First-principles data

At the r²SCAN+SOC level, the neutral carbon interstitial in V2Pt3 (I4/mmm) (Pt-rich case, periodic cell with 25 atoms) (remark: doubtful: it includes the strain energy of another functional's geometry) shows a formation energy of 0.78 eV.
According to PET-MAD-S 1.6 (machine-learned potential), a neutral zinc monovacancy (site 1 of 5) in RhZn15 (P312) (Rh-rich case, periodic cell with 48 atoms) has a formation energy of 0.07 eV.
According to BLYP, a neutral zirconium monovacancy (next to 3 N) in Zr4Sn2CN (P-3m1) (32-atom simulation cell, with respect to the elemental phases) (remark: doubtful: it includes the strain energy of another functional's geometry) has a formation energy of 1.59 eV.
According to PBEsol, neutral indium on the scandium site (site 2 of 2) in ScInAl2N4 (P3m1) (48-atom simulation cell, with respect to the elemental phases) has a formation energy of 3.52 eV.
At the r2SCAN level, a neutral Li interstitial in Cd2Zn2Se3Te (Pm) (32-atom cell, from the pure elements) shows a formation energy of 0.13 eV.
At the r2SCAN level, a neutral phosphorus monovacancy (site 3 of 3) in La6P5S (C2/m) (36-atom simulation cell, with respect to the elemental phases) (remark: doubtful) shows a formation energy of 3.94 eV.
According to PBEsol, neutral boron on the phosphorus site in Ga3BN3P (P3m1) (32-atom simulation cell, with respect to the elemental phases) (remark: doubtful) has a formation energy of 3.02 eV.
At the r²SCAN+D3(BJ) level, a neutral hafnium monovacancy in a sheet of HfTi2Te6 (36-atom simulation cell, with respect to the elemental phases) shows a formation energy of 4.93 eV.
According to r2SCAN, a neutral iridium monovacancy (next to 8 Ir and 4 Ni) in RuIr6Ni (P4/mmm) (32-atom simulation cell, with respect to the elemental phases) (remark: doubtful) has a formation energy of 2.41 eV.
According to PBEsol, a neutral As interstitial in InGa2Al3As6 (Pmm2) (24-atom cell, from the pure elements) has a formation energy of 2.68 eV.
According to HSE06, a neutral Cr vacancy in YMnCrSi2 (I-4m2) (25-atom cell, from the pure elements) (remark: doubtful: it includes the strain energy of another functional's geometry) has a formation energy of 1.56 eV.
At the LDA level, a neutral O vacancy in Y3InO (P63/mmc) (30-atom cell, from the pure elements) (remark: doubtful: it includes the strain energy of another functional's geometry) shows a formation energy of 6.64 eV.
According to r²SCAN+D3(BJ)+SOC, the neutral hydrogen interstitial in TiMo5Pt2 (P-4m2) (32-atom simulation cell, with respect to the elemental phases) (remark: doubtful: it includes the strain energy of another functional's geometry) has a formation energy of -0.04 eV.
At the MS1 level, a neutral iodine monovacancy in CrI3 (P-31m) (Cr-rich case, periodic cell with 24 atoms) (remark: doubtful: it includes the strain energy of another functional's geometry) shows a formation energy of 0.73 eV.
According to PBEsol, a neutral oxygen monovacancy in Ba6In2O (P21/c) (36-atom simulation cell, with respect to the elemental phases) has a formation energy of 5.13 eV.
According to r2SCAN, a neutral vanadium monovacancy in NbV2Ga2 (C2/m) (30-atom simulation cell, with respect to the elemental phases) has a formation energy of 2.46 eV.